Calculated properties

Compound	Symmetry	Case	Method	Remark	Result
transformation of CH₃C(O)OOH plus SiH₂(OH)(GeH₃) into CH₃COOH plus SiH(OH)₂(GeH₃) under aqueous conditions	-	1 molar in pure water, molecules treated as undissociated, explicit solvent omitted	DLPNO-CCSD(T)/CBS//B3LYP-D4 plus ωB97M-V/SMD solvation	checked against only a few measurements	ΔG_rxn at 25 °C -449.9 kJ/mol
monoclinic gallium oxide	-	(Zn_Ga–Mg_Ga) defect complex, ground-state configuration in each charge state	DFT (r2SCAN)	the pair may not be bound; its two charges lie on unlike sites or axes; not checked against measurements	(-/2-) level relative to the valence band maximum 0.90 eV; pressure coefficient of ε(-1/-2) − E_V 3 meV/GPa; d[E_C − ε(-1/-2)]/dP 42 meV/GPa
SrZrO₃ in the perovskite structure with 1 La and 1 N substituting for Sr and O, respectively, per 8 f.u.	-	cell relaxed to zero stress, most favorable configuration found, in space group Pm, pseudocubic coordinate system with a ≤ b ≤ c	DFT-LDA	not checked against measurements	lattice parameter a 4.054 Å; b-axis length 4.059 Å; cell parameter along the c axis 4.063 Å; V/f.u. 66.85 Å³; average cation–anion–cation bond angle between linked octahedra 153.3 degrees; maximum deviation of the cell angles from 90° 0.7 degrees
ditantalum silicide	I4/mcm	freestanding (110) thin film (t = 1.6 nm), 15 atomic layers thick, Ta surface and Si subsurface layers on each side, 0.75 Å apart before relaxation	PBEsol on rescaled r²SCAN geometries	this method missed its lab check on elements' work functions	work function 4.07 eV
reconstructed amorphous SiO₂ with free OH, plus 0.7 HF per nm²	-	recoil ejection of SiF(OH) from the surface, surface-normal impulse toward the vacuum on all of SiF(OH), linked to the slab by 2 Si–O bonds, its Si located 1.39 Å below the uppermost atom, 1.45 nm² cell at 0 K	r²SCAN+rVV10 on r²SCAN geometries	not checked against measurements; a learned potential made the glass	frozen-geometry removal energy E_rem of neutral SiF(OH) 11.21 eV
amorphous In-Ga-Zn oxide (In:Ga:Zn = 1:3:6)	-	Zn atom (bonded to 4 O; 3.57 Å from the defect) at an O vacancy holding one H (charge +1; as H on metal; the missing O was bonded to 1 Ga and 3 Zn; nearest metals Zn at 1.8 Å, Zn at 1.8 Å, Zn at 2.7 Å, Zn at 2.9 Å and Ga at 2.9 Å)	LAK on r²SCAN geometries	such values missed their lab check; a learned potential made the glass; includes a lasting rearrangement of the glass	C_Q(⁶⁷Zn) -17.0 MHz
silicon	-	(Pt_Si–N_Si) defect complex, net spin moment: 0 μB for charge +1, 1 μB for charge 0	DFT (r2SCAN)	one charge is never the lowest (negative U); such values missed their lab check	lattice relaxation energy in charge state +1, starting from the relaxed structure of charge state 0 0.10 eV; Huang–Rhys factor S for relaxation in charge state +1 from the geometry of charge state 0 4.4; effective vibrational energy ħΩ of the charge +1 state along the +1/0 configuration coordinate 22 meV; lattice relaxation energy in charge state 0, starting from the relaxed structure of charge state +1 0.08 eV; Huang–Rhys factor S for relaxation in charge state 0 from the geometry of charge state +1 3.5; effective vibrational energy ħΩ of the charge 0 state along the +1/0 configuration coordinate 22 meV
HfZrO4	Pc	W on Hf's site next to a vacancy of O, polar orthorhombic phase, Hf and Zr in alternate (001) planes, charge +3, spin 1/2, on the O site with 2 Hf and 2 Zr at a mean 2.19 Å, about C1 symmetry, nucleus: Hf with 7 O at 1.98 to 2.83 Å, 3.96 Å from the atom with the most spin	PBEsol on HSE06 geometries	hardly checked against measurements for such a metal; the isotropic part lacks core polarization	¹⁷⁷Hf isotropic hyperfine parameter a_iso 2.25 MHz; ¹⁷⁷Hf anisotropic hyperfine parameter b (A∥ = a + 2b) 0.55 MHz
polar orthorhombic (Pca21) Hf0.75Zr0.25O2 with Sr on 6.25% of the cation sites and compensating vacancies on 3.12% of the O sites	-	stress-free, one quasi-random Hf23Zr7Sr2O62 cell, uniform polarization reversal with the polar and spacer layers swapping roles	DFT (PBEsol)	not checked against measurements	ferroelectric switching energy barrier 60.9 meV per formula unit; relative energy of the reversed state (initial state = 0, dopants not redistributed) 54.2 meV per formula unit; spontaneous polarization P_s (half the switched charge along c) 46.0 μC/cm²
oxidation of edge-site Si(OH)-H at its Si-H bond on a Si₁₀ cage cluster capped with H (a model of the silicon (100) surface) by H₂O₂ in the presence of NH₃ in water	-	3 extra explicit H2O, preassociated etchant at 1 mol/L, multistep oxidation	ωB97M-V/SMD//B3LYP-D4	this method missed its lab check; probably too high, as this functional overestimates saddles with a long O-O bond	ΔG‡ of TS2 for H transfer with O–H formation, Si–H cleavage and O–O cleavage at 25 °C, measured from the separated reactants 82.2 kJ/mol
pristine Rh(111)	-	band of the symmetric Rh-O stretch of OH bonded to three Rh (one mode per cell) at the reacting site after the step H2O → OH* + H* (H2O dissociates at a bond to H), cell area 1.0 nm²	DFT (PBEsol)	such values missed their lab check in r2SCAN+rVV10; the product may have lower forms	wave number (harmonic) 426 cm⁻¹
aminated (001) face of monoclinic-phase HfO₂ carrying 3.8 bridge-bonded NH₂ and 3.8 bridge-bonded OH per square nanometer, after adsorbing 3.8 molecules of HF per square nanometer	-	reaction HF(g) → HF(surface, split or whole), 1.05 nm² surface cell	r²SCAN+rVV10	not checked against measurements; a rebuilt layer, which a real surface needn't reach; the starting surface has a lower form	mean reaction energy between zero coverage and this coverage -2.33 eV; incremental reaction energy, averaged from 1.9 per nm² up to this coverage -2.31 eV
boron nitride	-	PKA on the B sublattice, hexagonal BN structure, bonded to 3 N, 192-atom cell at 0 K, at r2SCAN+rVV10's lattice, kicked about 3° off [10-10], 59° from pointing at a bonded neighbour, on a line that passes 0.1 Å from the N atom 2.9 Å ahead, one trajectory after a recoil of 67.5 eV	PBEsol on r²SCAN geometries	not checked against measurements	total formation energy of the relaxed residual defects 8.78 eV
beta-Si3N4	P63/m	Ge on Si's site next to Hf on Si's site, in its lowest form at each charge	hybrid DFT (HSE06)	the pair may not be bound; not checked against measurements	relaxation volume in charge state 0 16.2 Å³; rate of change of formation energy with (001) in-plane biaxial tensile strain at charge 0 -337 meV/%; minimum ∂E_form/∂ε over orientations, uniaxial tension along [100] with lateral relaxation, charge state 0 -151 meV/%; rate of change of the formation energy with uniaxial-stress tensile strain along [100], q = 0, highest value over orientations -69 meV/%
sapphire (alumina)	-	Agᵢ, net spin moment: 0 μB for charge +1, 1 μB for charge 0	hybrid DFT (HSE06)	the same atoms are lower as another defect; one charge is never the lowest (negative U); such values missed their lab check	lattice relaxation energy in charge state +1, starting from the relaxed structure of charge state 0 1.59 eV; Huang–Rhys factor S for relaxation in charge state +1 from the geometry of charge state 0 48; effective vibrational energy ħΩ of the charge +1 state along the +1/0 configuration coordinate 27 meV; effective vibrational energy ħΩ of the charge 0 state along the +1/0 configuration coordinate 33 meV; full width at half maximum of the emission band at 0 K for hole capture at charge 0 0.62 eV
cleavage of the Ge–Si bond by aqueous HF₂⁻ in the Ge(SiH₃)(OH)F-SiH₃ cluster model of SiGe	-	extra explicit waters: 3, etchant: 1 M, mechanism: associative	PBE0-D3(BJ)/SMD//B3LYP-D4	this method missed its lab check	Gibbs free energy of the reactant complex relative to the separated reactants at 25 °C 21.1 kJ/mol; relative Gibbs energy of intermediate 1 (adduct, 25 °C, separated reactants = 0) 17.6 kJ/mol; Gibbs free energy of TS2 (Ge–Si bond cleavage) relative to the separated reactants at 25 °C 139.3 kJ/mol; ΔG(separated reactants → Int2) at 25 °C, with the bond cleaved and a new substituent on the central atom 130.4 kJ/mol; ΔG(separated reactants → TS3) at 25 °C with 2 H transfers in TS3 142.2 kJ/mol; Gibbs energy ΔG of the post-reactive complex relative to the reactants at infinite separation (25 °C) -6.4 kJ/mol
monoclinic ZrO2	P21/c	F on O's site next to N on O's site, charge -1, spin 1/2, on the O site with 4 Zr at a mean 2.21 Å and the O site with 3 Zr at a mean 2.09 Å, about C1 symmetry, nucleus: Zr with 7 O at 2.05 to 2.30 Å, 3.3 Å from the atom with the most spin	hybrid DFT (HSE06)	hardly checked against measurements for such a metal; much of the isotropic part may be the PAW potential's error; the isotropic part is numerically unsure by about 3 MHz; the orbital term is left out, and may be large; the isotropic part lacks core polarization	⁹¹Zr isotropic hyperfine coupling constant 13.2 MHz
SiH(CH₃)₃* → Si(CH₃)₃* + H* on Ru(0001) at an hfac precoverage of 1.3 nm⁻²	-	1.59 nm² cell, hfac: hexafluoroacetylacetonate	optB88-vdW//rev-vdW-DF2	the same calculation in rev-vdW-DF2 missed its lab check on clean surfaces' barriers; an adsorbed state may be short-lived; it may split as it lands; no saddle was found on the path	peak energy of the proposed reaction pathway with respect to the adsorbed reactant 0.00 eV
interstitial O near the interface of amorphous Al2O3 on amorphous In3GaZn2O8	-	6.2 Å into the amorphous In3GaZn2O8 from interface 2, bonded to 1 In + 2 O at charge +2, bonded to 2 In + 1 Zn at charge -2	hybrid DFT (HSE06)	one site in one model; not converged with the cell's size; this method missed its lab check	(+2/0) charge transition level above the VBM of amorphous In₃GaZn₂O₈ 1.07 eV; CTL (+2/0) depth below the a-In₃GaZn₂O₈ CBM 1.19 eV; (+2/0) charge transition level above the VBM of amorphous Al₂O₃ 1.54 eV; CTL (+2/0) depth below the a-Al₂O₃ CBM 3.90 eV
aluminum nitride	-	(C_N–C_N) defect complex, charge -1, spin 1/2, about Cs symmetry, nucleus: Al with 3 N at 1.90 to 1.91 Å and 1 C at 1.91 Å, 3.63 Å from the atom with the most spin, mean of 2 alike	PBEsol on HSE06 geometries	-	²⁷Al C_Q -7.77 MHz; net spin within the atom's Voronoi cell 0.004 electrons
one fluorine atom introduced into the amorphous Ta₄N structure	-	one simulation box, energy maximum along the lowest-barrier percolating route, surrounded by Ta at 1.99, 2.02 and 2.07 Å, before zero-point correction	RPBE on rescaled r²SCAN geometries	not checked against measurements; for H in metallic glasses such barriers are mostly above the measured ones; a learned potential made the glass	activation energy for permeation per atom relative to F₂ gas -0.60 eV
reaction Sc(N(CH3)2)* + H* → Sc* + HN(CH3)2* on Sc/Si-terminated ScSi(010) (axes c < a < b)	-	-	r²SCAN+rVV10//rev-vdW-DF2	this method puts whole depositions too far uphill	reaction energy E_rxn, non-interacting separate adsorbates 1.39 eV
the gas-phase dissociative electron attachment e⁻ + Nb(tBu)Cl4 → Nb(tBu)Cl3⁻ (rearranged) + Cl	-	-	PBE0-D3(BJ)//ωB97X-D3(BJ)	not checked against measurements	thermochemical onset at 0 K 0.94 eV
indium gallium oxide (amorphous, 1 In per 1 Ga)	-	O atom (bonded to 1 In and 2 Ga; 2.88 Å from the defect) at interstitial H (charge -1; as a hydroxyl; nearest metals Ga at 2.3 Å, In at 2.6 Å, In at 2.7 Å, Ga at 2.7 Å and Ga at 2.7 Å)	DFT (r2SCAN)	not checked against measurements; a learned potential made the glass; metals trap two of the electrons, and in HSE06 such forms are almost never as stable as charge +1; includes a lasting rearrangement of the glass; without the cell's charged background, about 0.2 eV higher per unit of positive charge; with the core hole its sign may differ	O 1s binding energy shift without final-state effects, relative to the O average in the defect-free film 0.28 eV; initial-state oxygen 1s core-electron binding energy minus that of the same atom without the defect 0.16 eV